We ran AM05 on CdAl4As4Te (R3m) and found that its volume is 24.9 Å³/atom.
When MgCdGe2Bi4 (I-4) is calculated with r²SCAN, the density of states within about 0.4 eV of the Fermi level is 0.102 states/eV per atom.
When Li6PO5I (F-43m) is calculated with HSE06, the density is 3.134 g/cm³, the mean distance to the nearest neighbour is 1.870 Å, the lattice constant a is 8.398 Å and the mean distance from the I site to its 12 nearest neighbours is 2.973 Å.
When Cd2SeTe (P3m1) is calculated with Stillinger-Weber (force field), the volume is 30.7 Å³/atom.